Relaxed structures from a DFT study of C on O's site next to Ge on Zr's site in ZrO2 (P21/c); at a 4-fold site of O

They can include metastable forms, forms that only their symmetry keeps from distorting, and reference structures, such as a clean host or a free molecule. Many lattices were held, and may come from another functional. Learned potentials proposed many of the starting structures, and made any amorphous part.

A supercell with the defect (1 C, 1 Ge, 47 O and 23 Zr atoms, charge -2), relaxed in r2SCAN:
72
Lattice="-6.0151 5.2249 5.2704 -6.0151 -5.2249 5.2704 3.43 0 10.5114" pbc="T T T"
O -3.46 0.889 3.421
Zr -1.743 -0.238 3.709
Zr -4.705 2.389 4.129
Zr -4.721 -2.711 4.229
O -2.883 -1.772 4.438
O -1.117 1.24 5.151
O -0.558 -1.305 5.354
O -5.76 4.024 5.382
C -5.676 -1.026 5.512
O -3.985 1.651 6.047
O -3.868 -3.488 6.115
Zr -2.125 -2.447 6.339
Zr -7.283 -2.276 6.417
Zr -2.223 2.829 6.383
Ge -4.702 0.089 6.682
Zr 0.037 0.211 6.776
O -3.175 -0.823 7.029
O -6.655 -3.916 7.783
O -1.53 1.347 7.769
O -6.847 1.408 7.861
O -1.021 -1.352 8.027
O -6.15 3.881 7.998
O -6.368 -1.44 8.182
O -4.429 0.753 8.471
O -4.345 -4.354 8.73
O 0.81 0.91 8.662
O -9.585 0.871 8.76
Zr -7.819 -0.201 9.006
Zr -2.591 -0.227 9.001
Zr 2.531 -0.196 9.011
Zr -5.563 2.322 9.337
Zr -5.57 -2.847 9.441
O -3.827 -1.717 9.694
O -3.797 3.417 9.65
O -9.008 -1.734 9.794
O -7.091 1.242 10.443
O -1.955 1.268 10.353
O -1.499 -1.261 10.634
O -6.663 -1.301 10.729
O -4.729 1.626 11.216
O -4.79 -3.505 11.344
O 0.383 1.733 11.292
Zr -3.065 -2.378 11.638
Zr -3.07 2.819 11.592
Zr -0.766 0.228 12.017
Zr -11.122 0.249 12.053
Zr -5.957 0.19 12.076
O 0.933 -0.887 12.342
O -4.271 4.306 12.332
O -9.402 -0.894 12.372
O -4.265 -0.914 12.365
O -2.45 -3.861 13.037
O -2.341 1.34 12.952
O -7.548 1.328 13.052
O -1.907 -1.338 13.23
O -7.073 -1.338 13.31
O -1.959 3.887 13.272
O -5.214 0.93 13.937
Zr -8.648 -0.227 14.282
Zr -3.427 -0.157 14.308
Zr -6.353 -2.812 14.699
Zr -6.383 2.394 14.71
O -4.664 -1.683 14.985
O -4.749 3.604 15.008
O -2.98 1.56 15.445
O -2.827 -3.907 15.678
O -7.989 1.278 15.68
O -7.527 -1.259 15.928
O -5.66 1.742 16.606
Zr -3.867 2.793 16.888
Zr -6.861 0.254 17.363
O -5.195 -0.884 17.651

A supercell with the defect (1 C, 1 Ge, 47 O and 23 Zr atoms, charge -2), relaxed in HSE06:
72
Lattice="-6.0151 5.2249 5.2704 -6.0151 -5.2249 5.2704 3.43 0 10.5114" pbc="T T T"
O -3.452 0.907 3.401
Zr -1.748 -0.239 3.705
Zr -4.702 2.392 4.127
Zr -4.718 -2.711 4.233
O -2.896 -1.751 4.458
O -1.102 1.24 5.141
O -0.573 -1.307 5.36
O -5.774 4.027 5.39
C -5.686 -1.027 5.523
O -3.96 1.627 6.019
O -3.856 -3.511 6.091
Zr -2.127 -2.453 6.334
Zr -7.287 -2.273 6.419
Zr -2.22 2.835 6.38
Ge -4.683 0.088 6.67
Zr 0.04 0.211 6.775
O -3.19 -0.851 7.05
O -6.644 -3.923 7.776
O -1.52 1.342 7.757
O -6.848 1.421 7.866
O -1.032 -1.351 8.035
O -6.163 3.885 8.003
O -6.395 -1.455 8.196
O -4.424 0.766 8.444
O 0.82 0.923 8.643
O -4.331 -4.333 8.708
O -9.578 0.889 8.735
Zr -7.827 -0.199 9.001
Zr -2.596 -0.231 9.001
Zr 2.528 -0.198 9.006
Zr -5.565 2.32 9.333
Zr -5.567 -2.851 9.441
O -3.839 -1.699 9.714
O -3.812 3.437 9.669
O -9.021 -1.713 9.812
O -1.946 1.269 10.342
O -7.082 1.243 10.438
O -1.512 -1.26 10.64
O -6.672 -1.301 10.74
O -4.719 1.609 11.196
O -4.78 -3.523 11.326
O 0.388 1.715 11.274
Zr -3.069 -2.377 11.637
Zr -3.075 2.822 11.586
Zr -0.766 0.229 12.021
Zr -11.12 0.25 12.055
Zr -5.948 0.191 12.077
O -4.282 4.288 12.35
O -9.413 -0.915 12.391
O -4.275 -0.932 12.386
O 0.919 -0.901 12.36
O -2.332 1.344 12.946
O -2.442 -3.864 13.025
O -7.535 1.325 13.043
O -1.92 -1.337 13.24
O -7.083 -1.34 13.318
O -1.968 3.891 13.277
O -5.203 0.947 13.918
Zr -8.65 -0.229 14.279
Zr -3.429 -0.16 14.315
Zr -6.346 -2.818 14.698
Zr -6.377 2.393 14.708
O -4.675 -1.67 15.004
O -4.755 3.617 15.023
O -2.967 1.566 15.441
O -2.816 -3.906 15.669
O -7.976 1.281 15.67
O -7.541 -1.259 15.932
O -5.651 1.729 16.585
Zr -3.872 2.797 16.885
Zr -6.857 0.258 17.36
O -5.204 -0.893 17.663

A supercell with the defect (1 C, 1 Ge, 47 O and 23 Zr atoms, charge -2), relaxed in PBEsol:
72
Lattice="-6.0151 5.2249 5.2704 -6.0151 -5.2249 5.2704 3.43 0 10.5114" pbc="T T T"
O -3.455 0.893 3.413
Zr -1.742 -0.245 3.706
Zr -4.709 2.382 4.13
Zr -4.726 -2.719 4.23
O -2.895 -1.76 4.449
O -1.113 1.242 5.147
O -0.563 -1.301 5.353
O -5.763 4.022 5.384
C -5.678 -1.032 5.506
O -3.975 1.652 6.038
O -3.863 -3.495 6.105
Zr -2.122 -2.44 6.338
Zr -7.287 -2.277 6.413
Zr -2.221 2.837 6.38
Ge -4.71 0.092 6.685
Zr 0.034 0.219 6.776
O -3.18 -0.832 7.043
O -6.653 -3.917 7.782
O -1.526 1.348 7.769
O -6.838 1.405 7.861
O -1.021 -1.352 8.029
O -6.152 3.88 7.999
O -6.369 -1.445 8.175
O -4.417 0.764 8.481
O -4.338 -4.347 8.722
O 0.814 0.912 8.659
O -9.576 0.881 8.75
Zr -7.817 -0.207 9.004
Zr -2.585 -0.234 9.006
Zr 2.532 -0.203 9.011
Zr -5.564 2.32 9.342
Zr -5.571 -2.854 9.438
O -3.83 -1.715 9.702
O -3.804 3.428 9.661
O -9.015 -1.727 9.798
O -7.089 1.244 10.441
O -1.952 1.269 10.355
O -1.498 -1.26 10.636
O -6.667 -1.296 10.724
O -4.729 1.632 11.22
O -4.787 -3.507 11.34
O 0.388 1.729 11.284
Zr -3.063 -2.372 11.637
Zr -3.069 2.829 11.594
Zr -0.766 0.235 12.018
Zr -5.96 0.199 12.075
Zr -11.123 0.254 12.054
O 0.928 -0.893 12.346
O -4.275 4.306 12.34
O -9.407 -0.898 12.379
O -4.271 -0.916 12.367
O -2.447 -3.859 13.04
O -2.34 1.343 12.952
O -7.545 1.33 13.051
O -1.913 -1.337 13.229
O -7.075 -1.339 13.308
O -1.961 3.888 13.272
O -5.211 0.929 13.934
Zr -8.644 -0.232 14.282
Zr -3.428 -0.164 14.301
Zr -6.357 -2.819 14.696
Zr -6.384 2.388 14.71
O -4.666 -1.683 14.986
O -4.748 3.601 15.011
O -2.98 1.551 15.447
O -2.828 -3.911 15.679
O -7.985 1.278 15.681
O -7.528 -1.258 15.927
O -5.655 1.741 16.602
Zr -3.863 2.796 16.888
Zr -6.861 0.262 17.364
O -5.196 -0.885 17.652

A supercell with the defect (1 C, 1 Ge, 47 O and 23 Zr atoms, charge -2), relaxed in RPBE:
72
Lattice="-6.0151 5.2249 5.2704 -6.0151 -5.2249 5.2704 3.43 0 10.5114" pbc="T T T"
O -3.472 0.869 3.444
Zr -1.742 -0.24 3.712
Zr -4.708 2.382 4.134
Zr -4.73 -2.708 4.234
O -2.878 -1.788 4.42
O -1.129 1.241 5.156
O -0.548 -1.298 5.348
O -5.747 4.022 5.379
C -5.674 -1.034 5.495
O -3.886 -3.462 6.145
O -4.01 1.682 6.081
Zr -2.128 -2.439 6.342
Zr -7.276 -2.276 6.411
Zr -2.224 2.83 6.384
Ge -4.74 0.093 6.701
Zr 0.035 0.216 6.775
O -3.173 -0.806 7.017
O -6.666 -3.908 7.791
O -6.824 1.389 7.844
O -1.537 1.351 7.776
O -1.009 -1.356 8.02
O -6.14 3.875 7.996
O -6.329 -1.424 8.162
O -4.427 0.741 8.517
O 0.799 0.89 8.685
O -4.36 -4.378 8.757
O -9.588 0.855 8.785
Zr -7.812 -0.207 9.005
Zr -2.585 -0.231 9.002
Zr 2.537 -0.2 9.01
Zr -5.561 2.324 9.341
Zr -5.57 -2.846 9.441
O -3.78 3.398 9.629
O -3.809 -1.742 9.673
O -8.993 -1.756 9.771
O -7.103 1.242 10.441
O -1.965 1.265 10.362
O -1.483 -1.259 10.63
O -6.654 -1.296 10.718
O -4.745 1.657 11.249
O 0.373 1.753 11.314
O -4.803 -3.481 11.368
Zr -3.061 -2.374 11.637
Zr -3.062 2.825 11.594
Zr -0.767 0.232 12.018
Zr -5.963 0.196 12.077
Zr -11.125 0.253 12.056
O -9.389 -0.869 12.348
O -4.252 -0.89 12.336
O 0.95 -0.866 12.321
O -4.254 4.33 12.308
O -2.457 -3.855 13.049
O -2.352 1.343 12.958
O -7.562 1.333 13.058
O -1.894 -1.338 13.223
O -7.063 -1.341 13.303
O -1.946 3.884 13.269
O -5.232 0.901 13.965
Zr -8.644 -0.229 14.284
Zr -3.423 -0.164 14.304
Zr -6.355 -2.816 14.699
Zr -6.386 2.388 14.711
O -4.647 -1.708 14.959
O -4.735 3.583 14.985
O -2.988 1.541 15.458
O -2.842 -3.913 15.687
O -7.999 1.275 15.689
O -7.51 -1.254 15.924
O -5.67 1.764 16.632
Zr -3.86 2.794 16.89
Zr -6.859 0.261 17.369
O -5.179 -0.868 17.631
